Simulation summary

Compound & Space group & Case & Theory & Remark & Result \\
\hline
Hf0.5Zr0.5O2/SiO2 on Si(001) & - & Si atom (bonded to 4 O at 1.61 to 1.64 Å; 4.3 Å from the defect's centre; 2.5 Å into the amorphous SiO2 from the Si/SiO2 interface at the channel's lower face) at interstitial H (charge -1; 1.8 Å into the amorphous SiO2 from the SiO2/Hf0.5Zr0.5O2 interface nearest the channel's lower face) in a stack & HSE06 ΔSCF & atoms' shifts narrowly missed their lab check; one small model of the interface; the frozen core made Si's shifts 12% too large in test molecules & Si 2p CLS vs. the same atom with the defect absent -0.44 eV \\
ruthenium & No. 194 & complex of an interstitial O atom and a substitutional P_Ru defect, 96-site supercell & RPBE on rescaled r2SCAN geometries & not checked against measurements; only an order of magnitude, with no vibrational entropy & log₁₀ Keq for the pairing reaction X + Y ⇌ XY at 100 °C (dilute limit, concentrations normalized per host atom) 18.5; log₁₀ Keq for the pairing reaction X + Y ⇌ XY at 400 °C (dilute limit, concentrations normalized per host atom) 10.6 \\
4H-silicon carbide & - & C self-interstitial paired with substitutional Ti on the Si site, 4H polytype, charge -1, spin 1/2, on the quasi-cubic site of Si, about Cs symmetry, nucleus: Ti with 5 C at 1.91 to 2.09 Å, part of the defect, 1.91 Å from the atom with the most spin & PBEsol on HSE06 geometries & transition-metal guests' couplings missed their lab check; the orbital term is left out, and may be large & axial component of the ⁴⁷Ti hyperfine tensor, (A∥ − a_iso)/2 2.66 MHz \\
α-cristobalite SiO2(101) with 4.9 single Si-OH groups per nm² & - & reaction O-Co(EtCp)* + H2O → O-Co(OH)* + EtCpH (co-reactant's ligand exchange; following O-H* + Co(EtCp)2 → O-Co(EtCp)* + EtCpH; the grafted Co is bonded to one O and one OH of the surface), 1.63 nm² cell & HSE06-D3(BJ)//r2SCAN+rVV10 & not checked against measurements & reaction energy from separated reactants to separated products 0.73 eV; energy of the adsorbed products relative to the separated reactants, before desorption -0.26 eV; desorption energy E_des (gaseous product) 1.00 eV \\
antiferrodistortive STO & - & substitutional Os on the Ti site, charge +3, spin 1/2, about C1 symmetry, nucleus: Sr with 12 O at 2.67 to 2.89 Å, 3.45 Å from the atom with the most spin, mean of 2 alike & r2SCAN on HSE06 geometries & some of the distortion may be the host's own; the isotropic part lacks core polarization & isotropic HFC of ⁸⁷Sr -1.50 MHz; dipolar hyperfine coupling constant T of ⁸⁷Sr (A∥ = a_iso + 2T) -0.23 MHz \\
lone Re ad-atom on Fe(100) & - & - & RPBE & - & adatom–surface-atom exchange energy -1.018 eV \\
(V_N + H) near the interface of GaN(0001) with overlying Al2O3 & - & 0.9 Å into the GaN from interface 2, the N face, (000-1), of GaN against Al2O3 & r2SCAN & one site in one model; includes a wider rearrangement of the stack; not checked against measurements & energy to release H into an interstitial site 5.1 Å into GaN, Fermi level at the GaN conduction-band minimum 1.27 eV \\
dititanium nitride & No. 136 & substitutional Hf on the Ti site & r2SCAN & not checked against measurements & dissolution energy of Hf with elemental bulk Hf and Ti as reference states 0.48 eV \\
amorphous ternary oxide containing indium and gallium in a mole ratio of 2 to 1 & - & O atom (of a hydroxyl; neighbours Ga at 1.93 Å (which has 5 O), In at 2.34 Å (6 O), In at 2.40 Å (5 O); H at 0.984 Å; 0.98 Å from the defect) at interstitial H (charge -1; as a hydroxyl; nearest metals Ga at 2.4 Å, In at 2.5 Å, In at 2.7 Å, In at 2.9 Å and In at 3.0 Å) & LAK on r2SCAN geometries & such values missed their lab check; a learned potential made the glass; the structure isn't a minimum in HSE06; it may ionize in a larger cell; metals trap two of the electrons, and in HSE06 such forms are almost never as stable as charge +1 & oxygen-17 quadrupolar coupling C_Q -5.93 MHz; quadrupolar asymmetry parameter ηQ 0.63 \\
In_Mo substitutional defect in amorphous Mo2C & - & mean over sites & PBEsol on r2SCAN geometries & not checked against measurements; a learned potential made the glass; only 2 sites gave a value; sites were chosen for an easy hop of the host's atom & barrier to jump into a neighbouring Mo vacancy 0.39 eV; vacancy-hop activation energy relative to Mo self-diffusion (migration barrier difference minus binding energy) -1.32 eV \\
TaAl3 & I4/mmm & D022 structure, in uniaxial strain normal to (001), lateral lattice held & PBEsol & not checked against measurements; in r2SCAN an instability sets in before the peak & ideal strength under uniaxial strain (first maximum of the true stress) 31.0 GPa; ε_eng at peak tensile stress 24 % \\
hydroxyl-terminated wurtzite ZnO(0001) with bridging OH at a surface density of 5.6 nm⁻² & - & O atom (bonded to C; accepting an H bond from O) of intact adsorbed acetylacetone (enol), coverage 0.92 per nm² & r2SCAN ΔSCF on r2SCAN+rVV10 geometries & not checked against measurements; the slab has an unscreened polarization field; at best metastable, as a reacted form is lower; a bond of the surface opens & O 1s XPS chemical shift from O bound to C in gas-phase acetylacetone (Hacac) -2.60 eV; initial-state part of the O 1s shift (relative to O bonded to C in gaseous Hacac) -1.10 eV; final-state (screening) contribution to the O 1s core-level binding-energy shift relative to O bonded to C in gaseous Hacac -1.50 eV \\